{"compound": "Sc2TaN3", "space_group": "Pnma, no. 62", "system": "(203) slab", "method": "r²SCAN", "surface energy [J/m2]": 1.53}
{"compound": "TlMg5RhSn11O30", "space_group": "Cm, no. 8", "system": "(20-3) slab", "method": "r²SCAN", "remark": "may be polar", "surface energy [J/m2]": 1.23}